DFT results

AgIn₃P₂Se₂ (P4̄m2) by hybrid DFT (HSE06) -> complexity factor of the holes in HSE06 0.9, hole mass in HSE06, in the lightest direction 0.61 mₑ, hole mass in HSE06, in the heaviest direction 1.08 mₑ, least vertical distance from the holes' band to the next, near its edge, in HSE06 0.07 eV, assured complexity factor of the holes in HSE06 0.9, assured density-of-states mass of the holes in HSE06 0.67 mₑ
monoclinic ZnWO₄ by hybrid DFT (HSE06) -> complexity factor of the holes in HSE06 5.0, hole mass in HSE06, in the lightest direction 1.65 mₑ, hole mass in HSE06, in the heaviest direction 3.50 mₑ, least vertical distance from the holes' band to the next, near its edge, in HSE06 0.09 eV, assured complexity factor of the holes in HSE06 2.5, assured density-of-states mass of the holes in HSE06 3.69 mₑ
KBi5S8 (Cm) by hybrid DFT (HSE06) -> complexity factor of the holes in HSE06 1.9, hole mass in HSE06, in the lightest direction 0.87 mₑ, hole mass in HSE06, in the heaviest direction 2.04 mₑ, least vertical distance from the holes' band to the next, near its edge, in HSE06 0.15 eV, assured complexity factor of the holes in HSE06 1.8, assured density-of-states mass of the holes in HSE06 1.61 mₑ
AgAl₃As₂Te₂ (P4̄m2) by hybrid DFT (HSE06) -> complexity factor of the holes in HSE06 2.1, hole mass in HSE06, in the lightest direction 0.46 mₑ, hole mass in HSE06, in the heaviest direction 2.91 mₑ, least vertical distance from the holes' band to the next, near its edge, in HSE06 0.14 eV, assured complexity factor of the holes in HSE06 0.9, assured density-of-states mass of the holes in HSE06 0.54 mₑ
SrLa₂O₄ (Cmce) by hybrid DFT (HSE06) -> complexity factor of the holes in HSE06 0.9, hole mass in HSE06, in the lightest direction 1.61 mₑ, hole mass in HSE06, in the heaviest direction 1.97 mₑ, least vertical distance from the holes' band to the next, near its edge, in HSE06 0.14 eV, assured complexity factor of the holes in HSE06 0.9, assured density-of-states mass of the holes in HSE06 1.64 mₑ
InGaSeS₂ (Cmc2₁) by hybrid DFT (HSE06) -> complexity factor of the holes in HSE06 3.9, hole mass in HSE06, in the lightest direction 0.61 mₑ, hole mass in HSE06, in the heaviest direction 1.39 mₑ, least vertical distance from the holes' band to the next, near its edge, in HSE06 0.06 eV, assured complexity factor of the holes in HSE06 3.2, assured density-of-states mass of the holes in HSE06 2.05 mₑ
ordered CdSe₀.₈S₀.₂ (P3m1) by hybrid DFT (HSE06) -> complexity factor of the holes in HSE06 0.7, hole mass in HSE06, in the lightest direction 0.54 mₑ, least vertical distance from the holes' band to the next, near its edge, in HSE06 0.08 eV, assured complexity factor of the holes in HSE06 0.7, assured density-of-states mass of the holes in HSE06 0.63 mₑ